Simulation summary

Within scalar-relativistic CCSD(T), an isolated neutral He–Xe atom pair (lowest electronic state found, relative to the separate atoms) (remark: the same calculation in r2SCAN missed its lab check on noble gases' repulsion below 80 eV) is found to have an energy relative to the separated atoms at R = 0.15 Å of 3670.3 eV, an energy relative to the separated atoms at R = 0.2 Å of 2198.2 eV, an energy relative to the separated atoms at R = 0.25 Å of 1413.0 eV, an energy relative to the separated atoms at R = 0.3 Å of 946.5 eV, an energy relative to the separated atoms at R = 0.35 Å of 660.6 eV and an energy relative to the separated atoms at R = 0.4 Å of 480.3 eV.
Within scalar-relativistic PBE0, an isolated neutral Ni–Xe atom pair (lowest electronic state found, relative to the separate atoms) (remark: not checked against measurements) is found to have an energy relative to the separated atoms at R = 0.3 Å of 9207.1 eV, an energy relative to the separated atoms at R = 0.35 Å of 6186.8 eV, an energy relative to the separated atoms at R = 0.4 Å of 4346.0 eV, an energy relative to the separated atoms at R = 0.45 Å of 3088.5 eV, an energy relative to the separated atoms at R = 0.5 Å of 2200.5 eV and an energy relative to the separated atoms at R = 0.6 Å of 1195.6 eV.
an isolated neutral C–K atom pair (lowest electronic state found, relative to the separate atoms) was studied in scalar-relativistic PBE0 (remark: not checked against measurements), where its energy relative to the separated atoms at R = 1.4 Å equals 4.731 eV, its energy relative to the separated atoms at R = 1.5 Å equals 3.198 eV, its energy relative to the separated atoms at R = 1.6 Å equals 2.090 eV, its energy relative to the separated atoms at R = 1.8 Å equals 0.295 eV, its energy relative to the separated atoms at R = 2 Å equals -1.194 eV and its energy relative to the separated atoms at R = 2.2 Å equals -1.933 eV.
Within scalar-relativistic CCSD(T), an isolated neutral Co–Hf atom pair (lowest electronic state found, relative to the separate atoms) (remark: not checked against measurements) is found to have an energy relative to the separated atoms at R = 0.3 Å of 10609.6 eV, an energy relative to the separated atoms at R = 0.35 Å of 7019.4 eV, an energy relative to the separated atoms at R = 0.4 Å of 4727.5 eV, an energy relative to the separated atoms at R = 0.8 Å of 372.1 eV and an energy relative to the separated atoms at R = 0.9 Å of 210.3 eV.
an isolated neutral Co–Tl atom pair (lowest electronic state found, relative to the separate atoms) was studied in scalar-relativistic Hartree-Fock (remark: not checked against measurements), where its energy relative to the separated atoms at R = 0.35 Å equals 7775.6 eV, its energy relative to the separated atoms at R = 0.4 Å equals 5301.3 eV, its energy relative to the separated atoms at R = 0.45 Å equals 3744.7 eV, its energy relative to the separated atoms at R = 0.5 Å equals 2707.2 eV, its energy relative to the separated atoms at R = 0.6 Å equals 1445.2 eV and its energy relative to the separated atoms at R = 0.7 Å equals 802.5 eV.
Within scalar-relativistic CCSD(T), an isolated neutral Ti–Te atom pair (lowest electronic state found, relative to the separate atoms) (remark: not checked against measurements) is found to have an energy relative to the separated atoms at R = 0.25 Å of 11607.2 eV, an energy relative to the separated atoms at R = 0.3 Å of 7474.5 eV, an energy relative to the separated atoms at R = 0.35 Å of 5044.0 eV, an energy relative to the separated atoms at R = 0.4 Å of 3542.9 eV, an energy relative to the separated atoms at R = 0.45 Å of 2576.8 eV and an energy relative to the separated atoms at R = 0.5 Å of 1916.5 eV.
an isolated neutral Cl–Re atom pair (lowest electronic state found, relative to the separate atoms) was studied in scalar-relativistic CCSD(T) (remark: not checked against measurements; lacks spin-orbit coupling, which matters here), where its energy relative to the separated atoms at R = 1.6 Å equals 6.111 eV and its energy relative to the separated atoms at R = 1.8 Å equals -0.136 eV.
Within scalar-relativistic LDA, an isolated neutral Rh–Pt atom pair (lowest electronic state found, relative to the separate atoms) (remark: not checked against measurements; lacks spin-orbit coupling, which matters here) is found to have an energy relative to the separated atoms at R = 1.8 Å of -0.679 eV, an energy relative to the separated atoms at R = 2 Å of -4.192 eV and an energy relative to the separated atoms at R = 2.2 Å of -5.013 eV.
Within scalar-relativistic CCSD(T), an isolated neutral O–Ge atom pair (lowest electronic state found, relative to the separate atoms) (remark: not checked against measurements) is found to have an energy relative to the separated atoms at R = 1 Å of 31.08 eV, an energy relative to the separated atoms at R = 1.1 Å of 13.97 eV, an energy relative to the separated atoms at R = 1.2 Å of 3.869 eV, an energy relative to the separated atoms at R = 1.3 Å of -1.857 eV and an energy relative to the separated atoms at R = 1.4 Å of -4.905 eV.
Within scalar-relativistic ωB97M-V, an isolated pair of neutral Mo and Sn atoms (lowest electronic state found, relative to the separate atoms) (remark: not checked against measurements) is found to have an energy relative to the separated atoms at R = 1.4 Å of 47.43 eV, an energy relative to the separated atoms at R = 1.5 Å of 31.72 eV, an energy relative to the separated atoms at R = 1.6 Å of 20.61 eV, an energy relative to the separated atoms at R = 1.8 Å of 7.917 eV, an energy relative to the separated atoms at R = 2 Å of 2.300 eV and an energy relative to the separated atoms at R = 2.2 Å of -0.025 eV.
Within scalar-relativistic Hartree-Fock, an isolated neutral H–Cu atom pair (lowest electronic state found, relative to the separate atoms) (remark: not checked against measurements) is found to have an energy relative to the separated atoms at R = 0.6 Å of 30.99 eV, an energy relative to the separated atoms at R = 0.7 Å of 17.45 eV, an energy relative to the separated atoms at R = 0.8 Å of 9.834 eV, an energy relative to the separated atoms at R = 0.9 Å of 5.299 eV, an energy relative to the separated atoms at R = 1 Å of 2.528 eV and an energy relative to the separated atoms at R = 1.1 Å of 0.826 eV.
an isolated neutral S–La atom pair (lowest electronic state found, relative to the separate atoms) was studied in scalar-relativistic r²SCAN (remark: not checked against measurements; r2SCAN's free La atom has a configuration that isn't the lowest in CCSD(T)), where its energy relative to the separated atoms at R = 1 Å equals 159.7 eV, its energy relative to the separated atoms at R = 1.1 Å equals 108.1 eV, its energy relative to the separated atoms at R = 1.2 Å equals 71.61 eV, its energy relative to the separated atoms at R = 1.3 Å equals 46.46 eV, its energy relative to the separated atoms at R = 1.4 Å equals 29.58 eV and its energy relative to the separated atoms at R = 1.5 Å equals 17.87 eV.
Within scalar-relativistic r²SCAN, an isolated pair of neutral Fe and Tc atoms (lowest electronic state found, relative to the separate atoms) (remark: not checked against measurements; r2SCAN's free Tc atom has a configuration that isn't the lowest in CCSD(T)) is found to have an energy relative to the separated atoms at R = 1.5 Å of 3.802 eV, an energy relative to the separated atoms at R = 1.6 Å of 1.223 eV, an energy relative to the separated atoms at R = 1.8 Å of -0.738 eV and an energy relative to the separated atoms at R = 2 Å of -1.665 eV.
an isolated neutral Ne–Zr atom pair (lowest electronic state found, relative to the separate atoms) was studied in scalar-relativistic MP2 (remark: not checked against measurements; less sure, as one determinant describes the pair poorly), where its energy relative to the separated atoms at R = 0.9 Å equals 102.1 eV and its energy relative to the separated atoms at R = 1 Å equals 66.93 eV.
an isolated neutral Sr–Sn atom pair (lowest electronic state found, relative to the separate atoms) was studied in scalar-relativistic PBE0 (remark: not checked against measurements), where its energy relative to the separated atoms at R = 0.7 Å equals 960.8 eV, its energy relative to the separated atoms at R = 0.8 Å equals 579.9 eV, its energy relative to the separated atoms at R = 0.9 Å equals 358.8 eV, its energy relative to the separated atoms at R = 1 Å equals 231.2 eV, its energy relative to the separated atoms at R = 1.1 Å equals 154.3 eV and its energy relative to the separated atoms at R = 1.2 Å equals 105.3 eV.
an isolated neutral Al–Cd atom pair (lowest electronic state found, relative to the separate atoms) was studied in scalar-relativistic LDA (remark: not checked against measurements), where its energy relative to the separated atoms at R = 1.8 Å equals 3.636 eV, its energy relative to the separated atoms at R = 2 Å equals 1.189 eV, its energy relative to the separated atoms at R = 2.2 Å equals 0.012 eV, its energy relative to the separated atoms at R = 2.4 Å equals -0.503 eV and its energy relative to the separated atoms at R = 2.6 Å equals -0.675 eV.
an isolated neutral Rh–La atom pair (lowest electronic state found, relative to the separate atoms) was studied in scalar-relativistic PBE0 (remark: not checked against measurements), where its energy relative to the separated atoms at R = 0.8 Å equals 669.9 eV, its energy relative to the separated atoms at R = 0.9 Å equals 416.1 eV, its energy relative to the separated atoms at R = 1 Å equals 253.7 eV, its energy relative to the separated atoms at R = 1.1 Å equals 153.0 eV, its energy relative to the separated atoms at R = 1.2 Å equals 91.34 eV and its energy relative to the separated atoms at R = 1.3 Å equals 53.54 eV.
Within scalar-relativistic Hartree-Fock, an isolated neutral C–F atom pair (lowest electronic state found, relative to the separate atoms) (remark: not checked against measurements) is found to have an energy relative to the separated atoms at R = 0.25 Å of 840.6 eV, an energy relative to the separated atoms at R = 0.3 Å of 584.6 eV, an energy relative to the separated atoms at R = 0.35 Å of 423.9 eV, an energy relative to the separated atoms at R = 0.4 Å of 303.9 eV, an energy relative to the separated atoms at R = 0.45 Å of 216.0 eV and an energy relative to the separated atoms at R = 0.5 Å of 152.4 eV.
an isolated neutral Tc–Ta atom pair (lowest electronic state found, relative to the separate atoms) was studied in scalar-relativistic MP2 (remark: not checked against measurements; lacks spin-orbit coupling, which matters here), where its energy relative to the separated atoms at R = 1.2 Å equals 68.53 eV.
an isolated neutral Sr–Nb atom pair (lowest electronic state found, relative to the separate atoms) was studied in scalar-relativistic CCSD(T) (remark: not checked against measurements), where its energy relative to the separated atoms at R = 0.3 Å equals 9656.8 eV, its energy relative to the separated atoms at R = 0.45 Å equals 3298.9 eV, its energy relative to the separated atoms at R = 0.5 Å equals 2352.9 eV, its energy relative to the separated atoms at R = 0.6 Å equals 1288.2 eV, its energy relative to the separated atoms at R = 0.7 Å equals 772.9 eV and its energy relative to the separated atoms at R = 0.8 Å equals 488.4 eV.
an isolated pair of neutral Cu and Hf atoms (lowest electronic state found, relative to the separate atoms) was studied in scalar-relativistic CCSD(T) (remark: not checked against measurements; lacks spin-orbit coupling, which matters here; less sure, as one determinant describes the pair poorly), where its energy relative to the separated atoms at R = 1 Å equals 140.5 eV, its energy relative to the separated atoms at R = 1.1 Å equals 85.73 eV, its energy relative to the separated atoms at R = 1.2 Å equals 52.56 eV and its energy relative to the separated atoms at R = 2 Å equals -0.068 eV.
an isolated pair of neutral He and Hg atoms (lowest electronic state found, relative to the separate atoms) was studied in scalar-relativistic r²SCAN (remark: not checked against measurements), where its energy relative to the separated atoms at R = 0.1 Å equals 9736.5 eV, its energy relative to the separated atoms at R = 0.125 Å equals 6631.0 eV, its energy relative to the separated atoms at R = 0.15 Å equals 4715.9 eV, its energy relative to the separated atoms at R = 0.2 Å equals 2616.6 eV, its energy relative to the separated atoms at R = 0.25 Å equals 1610.3 eV and its energy relative to the separated atoms at R = 0.3 Å equals 1066.1 eV.
Within scalar-relativistic CCSD(T), an isolated pair of neutral F and Co atoms (lowest electronic state found, relative to the separate atoms) (remark: not checked against measurements) is found to have an energy relative to the separated atoms at R = 0.4 Å of 951.9 eV, an energy relative to the separated atoms at R = 0.45 Å of 658.7 eV, an energy relative to the separated atoms at R = 0.5 Å of 464.1 eV, an energy relative to the separated atoms at R = 0.6 Å of 245.2 eV, an energy relative to the separated atoms at R = 0.7 Å of 139.7 eV and an energy relative to the separated atoms at R = 0.8 Å of 83.25 eV.
an isolated neutral Te–Ir atom pair (lowest electronic state found, relative to the separate atoms) was studied in scalar-relativistic PBE0 (remark: not checked against measurements; lacks spin-orbit coupling, which matters here), where its energy relative to the separated atoms at R = 1.2 Å equals 131.8 eV, its energy relative to the separated atoms at R = 1.3 Å equals 84.26 eV, its energy relative to the separated atoms at R = 1.4 Å equals 53.15 eV, its energy relative to the separated atoms at R = 1.5 Å equals 32.46 eV, its energy relative to the separated atoms at R = 1.6 Å equals 19.02 eV and its energy relative to the separated atoms at R = 1.8 Å equals 4.737 eV.
Within scalar-relativistic PBE0, an isolated neutral Cs–Tl atom pair (lowest electronic state found, relative to the separate atoms) (remark: not checked against measurements) is found to have an energy relative to the separated atoms at R = 0.9 Å of 601.2 eV, an energy relative to the separated atoms at R = 1 Å of 382.5 eV and an energy relative to the separated atoms at R = 1.1 Å of 247.4 eV.
a free pair of neutral zinc atoms (lowest electronic state found, relative to the separate atoms) was studied in scalar-relativistic Hartree-Fock (remark: not checked against measurements), where its energy relative to the separated atoms at R = 0.25 Å equals 9307.9 eV, its energy relative to the separated atoms at R = 0.3 Å equals 6077.8 eV, its energy relative to the separated atoms at R = 0.35 Å equals 4106.7 eV, its energy relative to the separated atoms at R = 0.4 Å equals 2759.9 eV, its energy relative to the separated atoms at R = 0.45 Å equals 1916.4 eV and its energy relative to the separated atoms at R = 0.5 Å equals 1377.7 eV.
an isolated neutral Ag–Ir atom pair (lowest electronic state found, relative to the separate atoms) was studied in scalar-relativistic PBE0 (remark: not checked against measurements), where its energy relative to the separated atoms at R = 0.4 Å equals 8054.6 eV, its energy relative to the separated atoms at R = 0.45 Å equals 5577.7 eV, its energy relative to the separated atoms at R = 0.5 Å equals 3973.4 eV, its energy relative to the separated atoms at R = 0.6 Å equals 2169.4 eV, its energy relative to the separated atoms at R = 0.7 Å equals 1243.3 eV and its energy relative to the separated atoms at R = 0.8 Å equals 724.5 eV.
an isolated pair of neutral Mg and Sn atoms (lowest electronic state found, relative to the separate atoms) was studied in scalar-relativistic MP2 (remark: not checked against measurements), where its energy relative to the separated atoms at R = 0.2 Å equals 10716.5 eV, its energy relative to the separated atoms at R = 0.25 Å equals 6595.9 eV, its energy relative to the separated atoms at R = 0.3 Å equals 4372.5 eV, its energy relative to the separated atoms at R = 0.35 Å equals 3050.2 eV, its energy relative to the separated atoms at R = 0.4 Å equals 2166.4 eV and its energy relative to the separated atoms at R = 0.45 Å equals 1558.0 eV.
an isolated neutral S–Hg atom pair (lowest electronic state found, relative to the separate atoms) was studied in scalar-relativistic CCSD(T) (remark: not checked against measurements), where its energy relative to the separated atoms at R = 1.1 Å equals 89.47 eV, its energy relative to the separated atoms at R = 1.2 Å equals 57.52 eV, its energy relative to the separated atoms at R = 1.3 Å equals 37.09 eV, its energy relative to the separated atoms at R = 1.4 Å equals 23.70 eV, its energy relative to the separated atoms at R = 1.5 Å equals 14.84 eV and its energy relative to the separated atoms at R = 1.6 Å equals 8.988 eV.
Within scalar-relativistic CCSD(T), an isolated neutral S–Cl atom pair (lowest electronic state found, relative to the separate atoms) (remark: not checked against measurements) is found to have an energy relative to the separated atoms at R = 0.15 Å of 9748.9 eV, an energy relative to the separated atoms at R = 0.2 Å of 5607.7 eV, an energy relative to the separated atoms at R = 0.25 Å of 3534.1 eV, an energy relative to the separated atoms at R = 0.3 Å of 2415.3 eV, an energy relative to the separated atoms at R = 0.35 Å of 1753.6 eV and an energy relative to the separated atoms at R = 0.4 Å of 1248.3 eV.
Within scalar-relativistic MP2, an isolated neutral Li–Cr atom pair (lowest electronic state found, relative to the separate atoms) (remark: not checked against measurements) is found to have an energy relative to the separated atoms at R = 0.7 Å of 68.58 eV, an energy relative to the separated atoms at R = 0.8 Å of 42.73 eV, an energy relative to the separated atoms at R = 0.9 Å of 26.94 eV, an energy relative to the separated atoms at R = 1 Å of 17.59 eV, an energy relative to the separated atoms at R = 1.1 Å of 12.23 eV and an energy relative to the separated atoms at R = 1.2 Å of 8.746 eV.
Within scalar-relativistic LDA, an isolated pair of neutral Rb and Y atoms (lowest electronic state found, relative to the separate atoms) (remark: not checked against measurements) is found to have an energy relative to the separated atoms at R = 0.7 Å of 712.9 eV, an energy relative to the separated atoms at R = 0.8 Å of 451.3 eV, an energy relative to the separated atoms at R = 0.9 Å of 297.2 eV, an energy relative to the separated atoms at R = 1 Å of 199.1 eV, an energy relative to the separated atoms at R = 1.1 Å of 136.0 eV and an energy relative to the separated atoms at R = 1.2 Å of 93.73 eV.